Formula; Space group; Case; Theory; Result
Fe5Pt4Ni; Pmmm; (110) facet, 8.6 Å thick layer; HSE06; magnetic moment 1.88 μB/atom
Zr2TiV3N8; Cm; -; r²SCAN; formation energy per atom -1.41 eV atom⁻¹
NbWSe4; Pm; -; r2SCAN+D3(BJ); N(E) within ~0.4 eV of EF 0.426 states/eV per atom
RuO2; P42/mnm; S substituting for O, 1 in 16; r2SCAN+D3(BJ)-ATM; N(E) within ~0.4 eV of EF 0.578 states/eV per atom
CrRu5Al4; P4/mmm; -; PBEsol; formation energy per atom -0.50 eV atom⁻¹
SiBiTe3; P-31m; two-dimensional crystal, 1L nanosheet; r2SCAN+rVV10; ionisation energy 5.52 eV
Sc5CNCl7; P-1; far configuration; PET-MAD-S 1.6 (machine-learned potential); pair interaction energy (negative = attractive) -0.693 eV
ordered Hf0.25Ti0.75Zn2; P3m1; neutral point defect Vac_{Zn} (site 3 of 4), 36 atoms/cell; PBEsol+DMFT; "highest long-lived on-site d-electron moment in the paramagnetic (PM) phase 0.974 μB; largest instantaneous d-shell magnetic moment 1.925 μB"
YCo2AlC; Cmcm; (100) facet, 5.7 Å thick layer; PBEsol; surface energy σ 2.33 J/m²
Zr6AlCrO2; Amm2; -; vdW-DF3-opt1; theoretical band-gap energy 0.00 eV
CsCaInBr6; P312; (11-20) facet, 14.4 Å thick layer; r2SCAN+D4; surface energy σ 0.19 J/m²
Pd3Al; I4/mcm; neutral point defect C_{i}, 32 atoms/cell; rev-vdW-DF2; N(E) within ~0.4 eV of EF 0.401 states/eV per atom